Formula & Space group & System & Functional & Result & measured \\
\hline
ordered Sn$_{1.5}$Si$_{0.5}$C & #156 & under 4 GPa pressure & DFT (LDA) & density of states within about 0.2 eV of the Fermi energy 0.295 states/eV per atom & - \\
ReCl6 & R-3 & - & WC & density of states within about 0.2 eV of the Fermi energy 0.622 states/eV per atom; spin polarisation near the Fermi level 70.02 %; max. atomic spin moment m$_{s}$ 0.707 Bohr magnetons & - \\
Mo2 W1 & #69 & uniaxial [001] strain of -2% & DFT (LDA) & density of states within about 0.2 eV of the Fermi energy 0.550 states/eV per atom; Fermi velocity averaged over the Fermi surface 7.761 10⁵ m/s & - \\
Pd1 Si2 Ti1 & #31 & (001) biaxial strain, ε$_{∥}$ = -4.5%, ε$_{⊥}$ = 0 & DFT-PBE & density of states within about 0.2 eV of the Fermi energy 0.396 states/eV per atom; E$_{strain}$ 71.39 meV/atom; avg. in-plane stress (+ = tension) -19.59 GPa & - \\
4H-Cu & P63/mmc & - & DFT-r2SCAN & density of states within about 0.2 eV of the Fermi energy 0.294 states/eV per atom; Fermi velocity averaged over the Fermi surface 10.86 10⁵ m/s & - \\
Os & P63/mmc & - & DFT-r2SCAN & density of states within about 0.2 eV of the Fermi energy 0.561 states/eV per atom; Fermi velocity averaged over the Fermi surface 8.152 10⁵ m/s; T$_{m}$ 3133 K & melting point 3000 °C, or 3273 K (uncertainty 100 C) \\
Cd2 Se3 Sn2 Te1 & #123 & - & DFT-r2SCAN & density of states within about 0.2 eV of the Fermi energy 0.164 states/eV per atom & - \\
B1 Ga1 N1 P1 & #156 & - & r²SCAN+rVV10 & density of states within about 0.2 eV of the Fermi energy 0.136 states/eV per atom & - \\
Co1 Ni1 Pt1 & #44 & - & DFT-PBE & density of states within about 0.2 eV of the Fermi energy 0.965 states/eV per atom; Fermi velocity averaged over the Fermi surface 3.219 10⁵ m/s; spin polarisation near the Fermi level -63.34 %; max. atomic spin moment m$_{s}$ 1.966 Bohr magnetons & - \\
Ag1 Cu2 Sn1 & #216 & - & DFT-r2SCAN & density of states within about 0.2 eV of the Fermi energy 0.220 states/eV per atom; Fermi velocity averaged over the Fermi surface 12.30 10⁵ m/s & - \\
MnFePd3Ni3 & P-4m2 & - & DFT-PBEsol & density of states within about 0.2 eV of the Fermi energy 0.697 states/eV per atom; max. atomic spin moment m$_{s}$ 3.450 Bohr magnetons & - \\
ZrTaTi2Si4 & Pmmm & -2.4% biaxial strain in the (100) plane & BLYP & density of states within about 0.2 eV of the Fermi energy 0.545 states/eV per atom & - \\
ThCr2Si2-type BaRh2As2 & I4/mmm & +2% uniaxial strain along [100], other dimensions held & DFT-PBEsol & density of states within about 0.2 eV of the Fermi energy 0.711 states/eV per atom; E$_{strain}$ 3.875 meV/atom; applied uniaxial stress (σ > 0 for tension) 2.958 GPa & - \\
Ni3Pd & Fm-3m & at 5 GPa & DFT (LDA) & density of states within about 0.2 eV of the Fermi energy 1.831 states/eV per atom; Fermi velocity averaged over the Fermi surface 2.185 10⁵ m/s; spin polarisation near the Fermi level -45.03 %; max. atomic spin moment m$_{s}$ 0.533 Bohr magnetons & - \\
Co1 Pd1 Ru1 Si6 & #44 & - & DFT-r2SCAN & density of states within about 0.2 eV of the Fermi energy 0.194 states/eV per atom & - \\
Al4 Au4 Ba1 Zr1 & #99 & - & DFT (LDA) & density of states within about 0.2 eV of the Fermi energy 0.516 states/eV per atom & - \\
Sn6PbSi3 & Cm & -4.5% uniaxial strain along [100] & PBEsol+D3(BJ) & density of states within about 0.2 eV of the Fermi energy 0.061 states/eV per atom & - \\
Nb1 Re5 & #65 & - & DFT-PBE & density of states within about 0.2 eV of the Fermi energy 0.911 states/eV per atom & - \\
Ag4 Cu1 Pd1 Sn2 & #6 & biaxially strained by +0.75% in the (001) plane & vdW-DF-C09 & density of states within about 0.2 eV of the Fermi energy 0.296 states/eV per atom & - \\
Ag1 Te2 Y1 & #123 & under 1 GPa pressure & DFT-r2SCAN & density of states within about 0.2 eV of the Fermi energy 0.251 states/eV per atom; Fermi velocity averaged over the Fermi surface 4.937 10⁵ m/s & - \\
Ta & #225 & - & WC & density of states within about 0.2 eV of the Fermi energy 1.239 states/eV per atom; Fermi velocity averaged over the Fermi surface 5.572 10⁵ m/s & - \\
ordered Sn$_{0.2}$Ge$_{0.1}$Si$_{0.7}$ & #160 & biaxially strained by +3% in the (0001) plane & DFT-PBEsol & density of states within about 0.2 eV of the Fermi energy 0.068 states/eV per atom; E$_{strain}$ 19.28 meV/atom; avg. in-plane stress (+ = tension) 4.422 GPa & - \\
Cu1 O2 Zn1 & #8 & under 12 GPa pressure & DFT-PBE & density of states within about 0.2 eV of the Fermi energy 0.671 states/eV per atom & - \\
MgPbSn & Fmmm & - & LDA (VWN) & density of states within about 0.2 eV of the Fermi energy 0.478 states/eV per atom & - \\